DFT results

ordered Hf₀.₅Ti₀.₅Nb₇ (space group Cmmm)
functional: r²SCAN
smallest niobium–niobium separation d_min: 2.76 Å
Hf–Nb nearest-neighbor distance: 2.89 Å
Ti–Nb nearest-neighbor distance: 2.89 Å

La2InSn (space group Amm2)
functional: r²SCAN
In–Sn nearest-neighbor distance: 2.96 Å
La–In nearest-neighbor distance: 3.37 Å
La–Sn nearest-neighbor distance: 3.38 Å

Sr₈AlRh₃O₁₆ (space group I4̄2m)
functional: r²SCAN
Al–O nearest-neighbor distance: 1.90 Å
Rh–O nearest-neighbor distance: 1.95 Å
Sr–O nearest-neighbor distance: 2.45 Å

MgZrZn₄ (space group P6/mmm)
functional: r²SCAN
smallest zinc–zinc separation d_min: 2.49 Å
Zr–Zn nearest-neighbor distance: 2.89 Å
Mg–Zn nearest-neighbor distance: 2.99 Å

RbPbSbBr₆ (space group P312)
functional: r²SCAN+rVV10
Sb–Br nearest-neighbor distance: 2.82 Å
Pb–Br nearest-neighbor distance: 3.02 Å
Rb–Br nearest-neighbor distance: 3.37 Å

Ti₂MoAu₂ (space group Cmmm)
functional: r²SCAN
Ti–Mo nearest-neighbor distance: 2.71 Å
Ti–Au nearest-neighbor distance: 2.76 Å

C₁₂H₇NO₃ (space group P1̄)
functional: r²SCAN+rVV10
C–H nearest-neighbor distance: 1.08 Å
O–N nearest-neighbor distance: 1.23 Å
smallest carbon–carbon separation d_min: 1.37 Å
C–O nearest-neighbor distance: 1.37 Å

AuBi2Se (space group R-3m)
functional: r²SCAN+rVV10
Au–Bi nearest-neighbor distance: 2.90 Å
Bi–Se nearest-neighbor distance: 3.06 Å